{"formula": "V_O–H pair near the amorphous Al2O3/β-Ga2O3(-201) heterointerface", "case": "site 3.3 Å deep in the β-Ga2O3 layer from interface 1", "xc": "HSE06 hybrid DFT", "remark": "one site in one model; the passivant doesn't stay bonded at the defect; this method missed its lab check", "(+3/+1) CTL referenced to the VBM of β-Ga2O3 [eV]": 2.20}
{"formula": "oxygen vacancy (V_O) in the vicinity of the β-Ga2O3(-201)/amorphous SiO2 interface", "case": "3.7 Å into β-Ga2O3 from interface 1, site bonded to 3 Ga", "xc": "TASK", "remark": "one site in one model; a metastable level in HSE06; a nearby site is lower; a lower state of another sort isn't counted; not converged with the cell's size; the same calculation in HSE06 missed its lab check", "(+2/+1) CTL referenced to the VBM of β-Ga2O3 [eV]": 2.36}